Calculated properties

crystal, system, functional, remark, net Si loading per cycle at T = 100 °C [atoms/nm²], net Ti loading per cycle at T = 100 °C [atoms/nm²], net Si loading per cycle at T = 200 °C [atoms/nm²], net Ti loading per cycle at T = 200 °C [atoms/nm²]
"thermal ALD of Ti5Si3 on Si/Ti-terminated Ti5Si3(0001) from Ti(N(CH3)2)2Cl2, then SiH3CH3", "doses: 10 Pa for 2 s then 100 Pa for 10 s, with 5 s purges", a mean-field microkinetic model on optB88-vdW//rev-vdW-DF2 (worse than guessing on published processes), "this model missed its lab check; growth from the precursor alone may be false; the model has no sink for the precursor's carbon, so any that stays limits growth; saturation is unsure, as dense layers rebuild the surface; no growth of Ti5Si3, with solid TiC favoured; that may be false, as this functional puts deposition too far uphill", 0.00, 0.00, 0.024, 0.012